Calculated properties

Formula, Space group, Method, Result
SrAl2S4, I422, HSE06, calculated E_g (direct) 5.02 eV
PrRh3Ge7, P4bm, r²SCAN, atomic volume 17.7 A^3/atom
Ga2Pd2Ba, C2/c, r²SCAN, E_form -0.72 eV atom⁻¹
AlScMgO4, P2/m, "r2SCAN+U, scaled to measurement", Mn⁴⁺ ²E emission energy (r2SCAN+U) 1.91 eV
CaLuO(BO3), Pnma, r2SCAN+rVV10, atomic volume 12.2 A^3/atom
Au3P2, P6/mmm, r²SCAN, net magnetization 0.00 Bohr magnetons per atom
RbNi2P2, I4/mmm, PBE, calculated E_gap 0.00 eV
"Hg in 400 nm of Ga16In20N36, doped to 1e18 cm⁻³", -, "HSE06 with charge correction, band edges from PBE+U corrected to HSE06", energy of the defect level above the VB edge 0.7062 eV